DFT results

DFT (LDA) run on AuCuSn2 (P-3m1, #164) finished: N(E) within ~0.4 eV of EF = 0.346 states/eV per atom
DFT (r2SCAN) run on Ag2Ti2SiGe (Pmn21), (100) surface, 5.7 Å film finished: mean NN distance = 2.536 Å, vertical distance between the film's topmost and bottommost nuclei = 4.452 Å, shortest nearest-neighbor distance = 2.500 Å
r²SCAN+D3(BJ) run on MoReS3Se (Pm, #6), two-dimensional crystal, 1 layer finished: heat of formation = -0.6 eV/atom
LAK run on ZnCdTe2 (Pm) (remark: doubtful: it includes the strain energy of another functional's geometry) finished: formation energy referenced to the R3m phases of ZnTe and CdTe = 13.92 meV atom⁻¹
rev-vdW-DF2 run on ordered PtSi0.5Ge0.5(010) slab (Pmc21, #26), 18.3 Å film finished: workfunction = 4.7 eV
HSE06@PBE run on KAlF4 (I-4m2) finished: theoretical min. direct gap = 8.632 eV
DFT-PBE run on LaRu2P2(101) slab (I4/mmm, #139), 7.5 Å film finished: workfunction = 4.8 eV
HSEsol run on In2ScN3 (Cmc21, #36) finished: theoretical VBM–CBM gap = 1.8 eV